Computed values

At the PET-OMat-S+D3(BJ) (machine-learned potential) level, SrCa5Se6 (C2/m) shows a Hill-averaged shear modulus G_H of 33.83 GPa, a VRH-averaged elastic modulus E of 82.50 GPa, an isotropic Poisson ratio (VRH) of 0.219, a longitudinal sound speed in the polycrystalline material of 4.832 km s⁻¹, a polycrystalline transverse sound velocity of 2.897 km s⁻¹ and a Debye temperature from elastic constants of 321.5 K. At the SevenNet-l3i5 (machine-learned potential) level, intermetallic TiNiCuAl (P6̄m2) shows a Hill-averaged shear modulus G_H of 40.34 GPa, a VRH-averaged elastic modulus E of 109.9 GPa, an elastic tensor component C11 of 205.4 GPa, an elastic tensor component C12 of 119.4 GPa, an elastic tensor component C13 of 89.96 GPa and an elastic tensor component C33 of 193.8 GPa. According to PET-OMAD-S (machine-learned potential), Ti3Mo5 (C2) has a Hill-averaged shear modulus G_H of 58.46 GPa, a VRH-averaged elastic modulus E of 159.1 GPa, an isotropic Poisson ratio (VRH) of 0.360, a longitudinal sound speed in the polycrystalline material of 5.632 km s⁻¹, a polycrystalline transverse sound velocity of 2.631 km s⁻¹ and a Debye temperature from elastic constants of 355.1 K. According to PET-MAD-S 1.6 (machine-learned potential), ordered W₀.₇₅Mo₀.₂₅C (Amm2) has a Hill-averaged shear modulus G_H of 221.5 GPa, a VRH-averaged elastic modulus E of 539.2 GPa, an isotropic Poisson ratio (VRH) of 0.217, a longitudinal sound speed in the polycrystalline material of 6.678 km s⁻¹, a polycrystalline transverse sound velocity of 4.014 km s⁻¹ and a Debye temperature from elastic constants of 603.6 K. According to PET-MAD-S 1.6 (machine-learned potential), FrScTe₂ (francium scandium telluride) (P6₃/mmc) has a Hill-averaged shear modulus G_H of 17.43 GPa, a VRH-averaged elastic modulus E of 43.81 GPa, an elastic tensor component C11 of 52.42 GPa, an elastic tensor component C12 of 16.11 GPa, an elastic tensor component C13 of 18.61 GPa and an elastic tensor component C33 of 60.02 GPa. According to DFT (PBEsol), Cd2Zn2SeTe3 (Pmm2) has a Hill-averaged shear modulus G_H of 18.66 GPa, a VRH-averaged elastic modulus E of 49.55 GPa, an isotropic Poisson ratio (VRH) of 0.328, a longitudinal sound speed in the polycrystalline material of 3.552 km s⁻¹ and a polycrystalline transverse sound velocity of 1.798 km s⁻¹. At the DFT (PBEsol) level, Sc2Y3AlN6 (Cmmm) shows a Hill-averaged shear modulus G_H of 125.7 GPa, a VRH-averaged elastic modulus E of 307.7 GPa, an isotropic Poisson ratio (VRH) of 0.224, a longitudinal sound speed in the polycrystalline material of 8.244 km s⁻¹, a polycrystalline transverse sound velocity of 4.917 km s⁻¹ and a Debye temperature from elastic constants of 699.1 K. At the GFN1-xTB (tight binding) level, ZrWSSe₃ (P3m1) (remark: doubtful: it relaxed to a cell whose proportions differ from the given one's by over 8%) shows a Hill-averaged shear modulus G_H of 21.37 GPa, a VRH-averaged elastic modulus E of 56.48 GPa, an elastic tensor component C11 of 133.6 GPa, an elastic tensor component C12 of 47.01 GPa and an elastic tensor component C13 of 16.51 GPa. According to DFT (PBEsol), LiTiRhSi (lithium titanium rhodium silicide) (F4̄3m) has a Hill-averaged shear modulus G_H of 91.75 GPa, a VRH-averaged elastic modulus E of 232.6 GPa, an elastic tensor component C11 of 238.0 GPa, an elastic tensor component C12 of 131.0 GPa and an elastic tensor component C44 of 131.7 GPa. At the DFT (PBEsol) level, Zr₅SiN₈ (R3̄m) shows a Hill-averaged shear modulus G_H of 73.09 GPa, a VRH-averaged elastic modulus E of 196.8 GPa, a highest zone-center phonon frequency of the computed cell of 808.6 cm⁻¹, an isotropic Poisson ratio (VRH) of 0.346, a longitudinal sound speed in the polycrystalline material of 7.417 km s⁻¹ and a polycrystalline transverse sound velocity of 3.600 km s⁻¹. At the PET-OMat-S (machine-learned potential) level, AgCuZnTiSe₄ (I4̄) shows a Hill-averaged shear modulus G_H of 13.75 GPa, a VRH-averaged elastic modulus E of 38.14 GPa, an elastic tensor component C11 of 69.99 GPa, an elastic tensor component C12 of 51.29 GPa, an elastic tensor component C13 of 49.60 GPa and an elastic tensor component C33 of 66.90 GPa. According to BLYP, aluminium arsenate (AlAsO₄) (F4̄3m) has a Hill-averaged shear modulus G_H of 30.94 GPa, a VRH-averaged elastic modulus E of 84.07 GPa, an elastic tensor component C11 of 121.1 GPa, an elastic tensor component C12 of 88.36 GPa and an elastic tensor component C44 of 47.33 GPa. At the MACE-MPA-0 (machine-learned potential) level, intermetallic Pt₅Mg (P4/mmm) shows a Hill-averaged shear modulus G_H of 66.46 GPa, a VRH-averaged elastic modulus E of 180.2 GPa, an elastic tensor component C11 of 332.7 GPa, an elastic tensor component C12 of 113.7 GPa, an elastic tensor component C13 of 178.3 GPa and an elastic tensor component C33 of 264.0 GPa. According to PET-OMat-S+D3(BJ) (machine-learned potential), RbTaSI₄ (C2) has a Hill-averaged shear modulus G_H of 9.85 GPa, a VRH-averaged elastic modulus E of 23.69 GPa, an isotropic Poisson ratio (VRH) of 0.202, a longitudinal sound speed in the polycrystalline material of 2.243 km s⁻¹, a polycrystalline transverse sound velocity of 1.370 km s⁻¹ and a Debye temperature from elastic constants of 135.9 K. According to DFT (PBEsol), double perovskite Ba₂ScSbO₆ has a Hill-averaged shear modulus G_H of 97.55 GPa, a VRH-averaged elastic modulus E of 241.3 GPa, an elastic tensor component C11 of 284.9 GPa, an elastic tensor component C12 of 86.67 GPa and an elastic tensor component C44 of 96.52 GPa. At the MACE-MPA-0 (machine-learned potential) level, Ba₂SnNbO₆ (barium tin niobium oxide) (Fm3̄m) shows a Hill-averaged shear modulus G_H of 71.22 GPa, a VRH-averaged elastic modulus E of 166.6 GPa, an elastic tensor component C11 of 185.7 GPa, an elastic tensor component C12 of 33.07 GPa, an elastic tensor component C44 of 68.02 GPa and an isotropic Poisson ratio (VRH) of 0.169. At the SevenNet-0 (machine-learned potential) level, Cs2Ca2SbBi (P4mm) (remark: doubtful: it relaxed to a cell whose proportions differ from the given one's by over 8%) shows a Hill-averaged shear modulus G_H of 8.95 GPa, a VRH-averaged elastic modulus E of 23.30 GPa, an elastic tensor component C11 of 29.35 GPa, an elastic tensor component C12 of 17.37 GPa, an elastic tensor component C13 of 13.81 GPa and an elastic tensor component C33 of 27.88 GPa. According to SevenNet-l3i5 (machine-learned potential), Hf₂Zr₃NbN₆ (hafnium zirconium niobium nitride) (P6̄2m) has a Hill-averaged shear modulus G_H of 133.4 GPa, a VRH-averaged elastic modulus E of 344.0 GPa, an elastic tensor component C11 of 445.1 GPa, an elastic tensor component C12 of 183.4 GPa, an elastic tensor component C13 of 175.1 GPa and an elastic tensor component C33 of 498.4 GPa. At the PET-OMat-S (machine-learned potential) level, Si5C2Ge3 (Cm) shows a Hill-averaged shear modulus G_H of 69.89 GPa, a VRH-averaged elastic modulus E of 171.7 GPa, an isotropic Poisson ratio (VRH) of 0.228, an empirically estimated Vickers hardness of 10.55 GPa, a longitudinal sound speed in the polycrystalline material of 7.144 km s⁻¹ and a polycrystalline transverse sound velocity of 4.239 km s⁻¹. According to SevenNet-l3i5 (machine-learned potential), LaYCN₂O₂ (P3m1) has a Hill-averaged shear modulus G_H of 28.56 GPa, a VRH-averaged elastic modulus E of 78.84 GPa, an elastic tensor component C11 of 153.9 GPa, an elastic tensor component C12 of 77.99 GPa, an elastic tensor component C13 of 82.97 GPa and an elastic tensor component C33 of 199.4 GPa. At the PET-OMat-S (machine-learned potential) level, La₂InCuSi₂ (lanthanum indium copper silicide) (P6̄m2) shows a Hill-averaged shear modulus G_H of 43.50 GPa, a VRH-averaged elastic modulus E of 108.5 GPa, an elastic tensor component C11 of 142.4 GPa, an elastic tensor component C12 of 50.65 GPa, an elastic tensor component C13 of 46.33 GPa and an elastic tensor component C33 of 89.05 GPa. At the PET-OMAD-S (machine-learned potential) level, Sn₃Bi₂Se₆ (tin bismuth selenide) (P3̄1m) shows a Hill-averaged shear modulus G_H of 18.93 GPa, a VRH-averaged elastic modulus E of 49.11 GPa, an elastic tensor component C11 of 54.69 GPa, an elastic tensor component C12 of 28.60 GPa, an elastic tensor component C13 of 30.65 GPa and an elastic tensor component C33 of 81.18 GPa. According to PET-MAD-S 1.6 (machine-learned potential), Sn₅Ge₄Si₃ (P3m1) has a Hill-averaged shear modulus G_H of 28.34 GPa, a VRH-averaged elastic modulus E of 72.70 GPa, an elastic tensor component C11 of 93.68 GPa, an elastic tensor component C12 of 37.07 GPa, an elastic tensor component C13 of 30.66 GPa and an elastic tensor component C33 of 118.9 GPa. According to PET-OMat-S (machine-learned potential), Si₃GeSn₂ (P3m1) has a Hill-averaged shear modulus G_H of 37.79 GPa, a VRH-averaged elastic modulus E of 92.80 GPa, an elastic tensor component C11 of 111.7 GPa, an elastic tensor component C12 of 32.52 GPa, an elastic tensor component C13 of 25.13 GPa and an elastic tensor component C33 of 122.3 GPa. At the r2SCAN meta-GGA level, intermetallic IrPt₂Fe (Pmmm) (remark: not the ground state; doubtful) shows a Hill-averaged shear modulus G_H of 91.48 GPa, a VRH-averaged elastic modulus E of 245.4 GPa, an isotropic Poisson ratio (VRH) of 0.341, a longitudinal sound speed in the polycrystalline material of 4.550 km s⁻¹, a polycrystalline transverse sound velocity of 2.234 km s⁻¹ and a Debye temperature from elastic constants of 306.6 K. At the PET-OMAD-S (machine-learned potential) level, TaVN₂ (tantalum vanadium nitride) (P321) shows a Hill-averaged shear modulus G_H of 167.4 GPa, a VRH-averaged elastic modulus E of 422.5 GPa, an elastic tensor component C11 of 484.9 GPa, an elastic tensor component C12 of 227.9 GPa, an elastic tensor component C13 of 151.1 GPa and an elastic tensor component C33 of 634.0 GPa. According to PET-OMAD-S (machine-learned potential), SrAl2P2 (P63/mmc) has a Hill-averaged shear modulus G_H of 45.03 GPa, a VRH-averaged elastic modulus E of 109.7 GPa, an elastic tensor component C11 of 128.0 GPa, an elastic tensor component C12 of 37.73 GPa, an elastic tensor component C13 of 32.91 GPa and an elastic tensor component C33 of 120.2 GPa. According to DFT (PBEsol), Li₂MgCl₄ (lithium magnesium chloride) (Cmmm) has a Hill-averaged shear modulus G_H of 16.61 GPa, a VRH-averaged elastic modulus E of 40.99 GPa, an isotropic Poisson ratio (VRH) of 0.234, a longitudinal sound speed in the polycrystalline material of 4.624 km s⁻¹, a polycrystalline transverse sound velocity of 2.724 km s⁻¹ and a Debye temperature from elastic constants of 336.4 K. At the MACE-MPA-0 (machine-learned potential) level, intermetallic HfGaAl (P4/nmm) shows a Hill-averaged shear modulus G_H of 61.96 GPa, a VRH-averaged elastic modulus E of 156.6 GPa, an elastic tensor component C11 of 188.0 GPa, an elastic tensor component C12 of 110.9 GPa, an elastic tensor component C13 of 45.84 GPa and an elastic tensor component C33 of 213.6 GPa. At the DFT-LDA level, CdHg₃Se₂Te₂ (Cmm2) shows a Hill-averaged shear modulus G_H of 14.65 GPa, a VRH-averaged elastic modulus E of 40.39 GPa, an isotropic Poisson ratio (VRH) of 0.378, a longitudinal sound speed in the polycrystalline material of 3.089 km s⁻¹, a polycrystalline transverse sound velocity of 1.367 km s⁻¹ and a Debye temperature from elastic constants of 148.1 K. At the DFT (PBEsol) level, Rb₂PdF₂Br₂ (Pmm2) shows a Hill-averaged shear modulus G_H of 7.79 GPa, a VRH-averaged elastic modulus E of 19.93 GPa, an isotropic Poisson ratio (VRH) of 0.278, a longitudinal sound speed in the polycrystalline material of 2.469 km s⁻¹ and a polycrystalline transverse sound velocity of 1.368 km s⁻¹. At the PET-OMAD-S (machine-learned potential) level, MgYZr2C (P4/mmm) shows a Hill-averaged shear modulus G_H of 63.01 GPa, a VRH-averaged elastic modulus E of 155.7 GPa, an elastic tensor component C11 of 216.6 GPa, an elastic tensor component C12 of 59.08 GPa, an elastic tensor component C13 of 39.82 GPa and an elastic tensor component C33 of 180.2 GPa.